Computed values

| Crystal | Space group | Case | Method | Remark | Substitution energy E_sub [eV] |
|---|---|---|---|---|---|
| ordered Sc₀.₄In₀.₄Ga₀.₂N | Immm, no. 71 | Ti-for-Sc substitution (Ti_Sc), 1 in 6 | GGA-PBEsol | - | 1.14 |
| Ti2Cr2GaS8 | Imm2 | Se substituting for S (next to 2 Cr, 1 Ga and 1 Ti), 1 in 16 | GGA-PBEsol | - | 0.43 |
| ordered Ga₀.₇₅Al₀.₂₅Sb | Pm, no. 6 | Ni-for-Al substitution (Ni_Al), 1 in 4 | r2SCAN+rVV10 | - | 1.46 |
| tetragonal rutile SnO₂ | - | Pt-for-Sn substitution (Pt_Sn), 1 in 8 | LAK | doubtful: it includes the strain energy of another functional's geometry | 4.01 |
| trirutile-type Bi₂MgO₆ | - | Nb-for-Bi substitution (Nb_Bi), 1 in 8 | r2SCAN+rVV10 | - | -6.67 |
| HfAg3S4 | P-43m | Zr substituting for Hf, 1 in 4 | r2SCAN+SOC | doubtful: it includes the strain energy of another functional's geometry | 0.01 |
| Pd₆ZrSi₄ | P6̄m2, no. 187 | Cd-for-Pd substitution (Cd_Pd) (11-fold site), 1 in 36 | r²SCAN | doubtful | 1.97 |
| SrGe2 | Pnma | Ca substituting for Sr (9-fold site), 1 in 8 | r2SCAN+D3(BJ)-ATM+SOC | - | 0.18 |
| GaTi₂N | P6₃/mmc, no. 194 | Ge-for-Ga substitution (Ge_Ga), 1 in 8 | r2SCAN+rVV10 | - | -0.03 |
| MoV₂TiN₄ | P3m1, no. 156 | Ta-for-Mo substitution (Ta_Mo), 1 in 4 | HSE | - | -1.72 |
| Ba6HfO8 | Fm-3m | Ca substituting for Ba, 1 in 12 | r²SCAN | - | -0.22 |
| MnZnY₂O₆ | C2/m, no. 12 | Sb-for-Mn substitution (Sb_Mn), 1 in 4 | optB86b-vdW | doubtful: it includes the strain energy of another functional's geometry | 2.25 |
| ZnMoNb₂ | P4/mmm, no. 123 | Ti-for-Nb substitution (Ti_Nb), 1 in 16 | HSE | doubtful: it includes the strain energy of another functional's geometry | -0.35 |
| AgBC4N4 | P-43m | Te substituting for B, 1 in 4 | r²SCAN | doubtful: the cell isn't fully relaxed | 5.85 |
| K₂B₂S₇ | P1̄, no. 2 | Sr-for-K substitution (Sr_K), 1 in 8 | HSE | - | -0.38 |
| YRuIn3 | Pm-3m | Co substituting for Ru, 1 in 6 | MACE-MPA-0 (machine-learned potential) | - | 0.47 |